Computed values

InAlP2 (P-4m2) with Mg on 12.5% of the Al sites (1.4×10²¹ cm⁻³), ordered alloy, periodic array of neutral dopants, at the undoped r2SCAN lattice; DFT-r2SCAN (remark: not checked against measurements); change in the Fermi level's distance below the VBM on including SOC (rigid bands of the undoped host holding as many holes) 0.026 eV
wurtzite CdSe (P63mc) with Br on 6.25% of the Se sites (1.1×10²¹ cm⁻³), periodic array of neutral dopants, at the undoped r2SCAN+rVV10 lattice; DFT-r2SCAN (remark: not checked against measurements); spin-orbit-induced change in the band-filling energy EF − Ec of the undoped host at equivalent rigid-band electron doping 0.001 eV
MgZnO2 (Pmc21) with Ce on 12.5% of the Zn sites (2.6×10²¹ cm⁻³), ordered alloy, periodic array of neutral dopants, at the undoped r2SCAN lattice; DFT-r2SCAN (remark: not checked against measurements; dopant states pin the Fermi level, so the carrier count is an estimate); spin-orbit-induced change in the band-filling energy EF − Ec of the undoped host at equivalent rigid-band electron doping 0.000 eV